Simulation summary

## amorphous InGaZnO4 of low density (5.24 g/cm³), O atom (bonded to 1 In and 3 Zn at 1.97 to 2.22 Å), defect-free, quenched sample 8
LAK on r2SCAN geometries results
remark: such values missed their lab check; a learned potential made the glass
¹⁷O C_Q: -1.78 MHz